rhombohedral Sb2Te3 in R-3m, C on Sb's site | r2SCAN+rVV10 with HSE06 band edges (remark: a charge may not be stable; this method missed its lab check) | maximum stable charge state, q_max 1 e
zinc-blende SiC, Sb atom occupying a Si lattice site | HSE06 (remark: a further charge may be stable; this method missed its lab check) | maximum stable charge state, q_max 1 e | lowest thermodynamically stable charge state 0.00 e
Pb₂ZrTiO₆ in No. 160, W atom occupying a Zr lattice site | r2SCAN with HSE06 band edges (remark: a further charge may be stable) | maximum stable charge state, q_max 2 e | lowest thermodynamically stable charge state 0.00 e
alpha-Si₃N₄ in No. 159, In atom occupying a Si lattice site, at the 6c position, 4 × N at ⟨d⟩ = 1.74 Å | r2SCAN with HSE06 band edges (remark: this method missed its lab check) | maximum stable charge state, q_max 1 e
cubic perovskite SrTiO₃, interstitial Ni atom | DD-RSH-CAM (remark: a lower state may be missing; a further charge may be stable; this method missed its lab check) | maximum stable charge state, q_max 4 e | lowest thermodynamically stable charge state 0.00 e
cubic Sc₂O₃ in No. 206, interstitial H atom | HSE06 (remark: a lower state may be missing) | maximum stable charge state, q_max 1 e | lowest thermodynamically stable charge state -1 e
HfZrO4 in P21, P on O's site, an ordered alloy, on the 2a site with 2 Zr + 1 Hf + 1 O neighbours at a mean 2.21 Å | r2SCAN with HSE06 band edges (remark: a further charge may be stable; this method missed its lab check) | maximum stable charge state, q_max 5 e | lowest thermodynamically stable charge state -1 e
tetragonal PbTiO3 in P4mm, interstitial Cr | r2SCAN with HSE06 band edges (remark: a lower state may be missing; a further charge may be stable; a charge may not be stable) | maximum stable charge state, q_max 5 e
2H-WS₂ in No. 194, interstitial As atom | HSE06 (remark: a lower state may be missing; a charge may not be stable; this method missed its lab check) | maximum stable charge state, q_max 2 e
alpha-GeSe, Ru atom occupying a Ge lattice site | DD-RSH-CAM (remark: a further charge may be stable) | maximum stable charge state, q_max 0.00 e
AlSb, Ti atom occupying an Al lattice site | r2SCAN+rVV10 with HSE06 band edges (remark: this method missed its lab check) | maximum stable charge state, q_max 1 e | lowest thermodynamically stable charge state -1 e
bixbyite Y₂O₃, P atom occupying an O lattice site | HSE06 (remark: a further charge may be stable; not checked against measurements) | maximum stable charge state, q_max 5 e | lowest thermodynamically stable charge state -1 e